With hybrid DFT (HSE06), we obtain for a (101̄0)-oriented film of HfAgZn (~13 Å thick, indexed on the ordered crystal's axes, outermost Ag replaced by Cu) a density of states N(E) averaged over approximately EF ± 0.2 eV of 0.619 states/eV per atom.
With DFT (r2SCAN), we obtain for the (101) surface plane of rutile WO₂ [No. 136] (thickness t = 7.1 Å) an average nearest-neighbour interatomic distance of 1.924 Å, a vertical distance between the film's topmost and bottommost nuclei of 5.841 Å and a minimum nearest-neighbour distance of 1.858 Å.
Calculations on Zr₃SiGe₂ [No. 15] with DFT (LDA) (remark: doubtful: it includes the strain energy of another functional's geometry) yield an enthalpy of formation of -0.94 eV/atom.
With hybrid DFT (HSE06), we obtain for the (110) surface plane of Co₄Pt₅Ni [No. 123] (thickness t = 3.8 Å) (remark: doubtful: the cells may be in different spin or electronic states, so their differences needn't come from the stated change) a work function φ of 5.02 eV.
Calculations on a cobalt substitutional on copper (Co_Cu) in AuCu [No. 164] (1 in every 18 substituted) with r²SCAN+rVV10 (remark: doubtful) yield a total magnetization of the cell of 1.755 μ_B.
Calculations on a boron substitutional on tellurium (B_Te) in Zr₅Te₄ [No. 87] (1 in every 12 substituted) with HISS yield a density of states N(E) averaged over approximately EF ± 0.4 eV of 0.529 states/eV per atom.
With r²SCAN+rVV10, we obtain for BaSrAu₂Sn [No. 5] a density of states N(E) averaged over approximately EF ± 0.4 eV of 0.332 states/eV per atom.
With HLE17, we obtain for Ca₂SnTe₃ [No. 12] a computed largest gap near EF of 1.673 eV and a computed E_LUMO − E_HOMO of 1.673 eV.